Computed values

elementary step MoCl4* + SiH3* → MoCl3* + SiH3Cl* on Si-terminated tetragonal MoSi2(112) | rev-vdW-DF2 (remark: further bonds break past the saddle) | Mo–Cl distance in the transition state, breaking bond: 3.14 Å | transition-state Cl–Si distance for the bond being formed: 3.51 Å | magnitude of the imaginary frequency at the transition state in the rigid-slab approximation: 71 cm^-1 | Q_ads^TS (Bader, net): -1.36 e | zero-point vibrational energy correction to the forward reaction barrier: 0.01 eV
MoCl4* dissociation to MoCl3* + Cl* on Zn/Mo(110) with 14.3 Zn atoms/nm², 1.12 nm² cell | rev-vdW-DF2 | Mo–Cl distance in the transition state, breaking bond: 3.21 Å | magnitude of the imaginary frequency at the transition state in the rigid-slab approximation: 56 cm^-1 | Q_ads^TS (Bader, net): -1.11 e | zero-point vibrational energy correction to the forward reaction barrier: -0.01 eV
dissociation of adsorbed MoOCl3 into adsorbed MoOCl2 and Cl on Mo/N-terminated β-Mo2N(001) | rev-vdW-DF2 (remark: it probably has a faster way to split) | Mo–Cl distance in the transition state, breaking bond: 3.16 Å | magnitude of the imaginary frequency at the transition state in the rigid-slab approximation: 107 cm^-1 | Q_ads^TS (Bader, net): -1.50 e | zero-point vibrational energy correction to the forward reaction barrier: -0.02 eV
dissociation of adsorbed MoCl5 into MoCl4* and Cl* on Si-terminated Mo5Si3(110) | rev-vdW-DF2 (remark: it probably has a faster way to split) | Mo–Cl distance in the transition state, breaking bond: 2.99 Å | magnitude of the imaginary frequency at the transition state in the rigid-slab approximation: 111 cm^-1 | Q_ads^TS (Bader, net): -1.75 e | zero-point vibrational energy correction to the forward reaction barrier: -0.02 eV
elementary step MoCl5* + SiI3* → MoCl4* + SiClI3* on Si-terminated Mo3Si(110) | rev-vdW-DF2 | Mo–Cl distance in the transition state, breaking bond: 2.94 Å | transition-state Cl–Si distance for the bond being formed: 2.87 Å | magnitude of the imaginary frequency at the transition state in the rigid-slab approximation: 97 cm^-1 | Q_ads^TS (Bader, net): -1.77 e | zero-point vibrational energy correction to the forward reaction barrier: -0.01 eV